Calculated properties

| compound | method | remark | free energy of adsorption with harmonic vibrational contributions at 200 °C and 10 Pa [eV] | free energy of adsorption with harmonic vibrational contributions at 300 °C and 10 Pa [eV] | free energy of adsorption with harmonic vibrational contributions at 400 °C and 10 Pa [eV] |
|---|---|---|---|---|---|
| Al/Co-terminated CoAl(110) with adsorbed Al(CH3)F2 | RPBE//rev-vdW-DF2 | the same calculation in rev-vdW-DF2 missed its lab check on binding energies; some starts fell apart, so it may be short-lived | 0.39 | 0.66 | 0.92 |